At the r²SCAN+rVV10 level, RbAuNpSe3 (space group #63) shows an absolute value of the nuclear quadrupole coupling constant of gold of 133 MHz and an Au NQR frequency ν_NQR (highest line) of 66.4 MHz.

At the r2SCAN level, MgTa2O6 (space group #60) shows an e⁻ polaron binding energy of 360 meV.

At the HSE06 level, ScNb6Cl18 (space group R-3) shows a theoretical E_g^dir of 0.73 eV.

At the r2SCAN level, ZrAuAl (space group #187) shows a gold electric field gradient (V_zz) of 32.2 ×10²¹ V/m² and an Au-site field-gradient asymmetry parameter of 0.00.

According to HSE06 with a spin-orbit shift, an In2Se3-tet/PbBi2Te4 van der Waals heterostructure has a theoretical band gap E_g of the bottom layer of 0.449 eV and a theoretical band gap E_g of the top layer of 1.504 eV.

At the r²SCAN with spin–orbit coupling level, Sc2CoAs (space group #38) shows a magnetocrystalline anisotropy K of 0.0052 MJ/m³ and an anisotropy energy E_ani of 0.0023 meV per magnetic atom.

According to HSE06 with spin–orbit coupling, CB electrons in Zr2NiP2 (space group #194) has a largest ratio of power factor to scattering time at 300 K of 4.9 ×10¹⁰ W/(m K² s).

At the r²SCAN shifted to the HSE06 gap level, MgP3O9 (space group Cc) shows a direct absorption coefficient at 589 nm of 12 per μm.

At the HSE06 with spin–orbit coupling level, the junction between Sn0.03125Ge0.96875 and In0.4375Al0.5625As0.375P0.625 on a (110) Ge substrate (remark: this method failed a lab check: barrier for electrons) shows a conduction-band offset (second layer minus the first layer) of 0.204 eV.

According to HSE06 with a spin-orbit shift, a Bi2Te2Se/WSi2N4 van der Waals heterostructure has a theoretical band gap E_g of the bottom layer of 2.730 eV and a theoretical band gap E_g of the top layer of 0.506 eV.

At the r²SCAN with spin–orbit coupling level, MnRhSe4 (space group #10) shows a Mn orbital magnetic moment (spin quantization axis along [1 0 0.07]) of 0.025 μB and an orbital magnetic moment of manganese with spins along the b axis of 0.024 μB.

According to vdW-DF-cx, bcc Li has a G_iso of 4.46 GPa and an effective isotropic Young modulus Y of 12.0 GPa. When Li (Im-3m) is measured, the shear modulus is 4.24 GPa (bcc, 298 K) and the Young's modulus is 11.7 GPa (bcc).

According to r2SCAN, Ga2AsSb (001) covered by Sc5Sn3 has an interfacial energy γ of -0.66 J/m2.

At the BEEF-vdW level, Na (space group #229) shows a bulk elastic modulus of 8 GPa. In experiments on Na (Im-3m), the bulk modulus is 6.4 GPa (bcc).

According to r2SCAN, Cu4AuGa2 (space group Immm) has a gold electric field gradient (V_zz) of -14.4 ×10²¹ V/m², an Au-site field-gradient asymmetry parameter of 0.76, an absolute value of the nuclear quadrupole coupling constant of gold of 191 MHz and an Au NQR frequency ν_NQR (highest line) of 104 MHz.

According to HSE06 with spin–orbit coupling, HgCd4S5 (space group #160) has a S_undoped(900 K) with DOS scattering of -843 μV K⁻¹.